Simulation summary

FeEuGe$_{3}$ [I4mm] / PBEsol+U / average volume per atom 18.3 Å³ per atom
Ti2Hf3WC3 [P3m1] / GGA-PBEsol / electrical resistivity at 300 K 58.5 μΩ cm